Computed values

compound & system & functional & remark & E_vac − E_CBM [eV] \\
\hline
CuF3 & neutral F vacancy in a sheet, 32-atom cell & r²SCAN & doubtful & 8.73 \\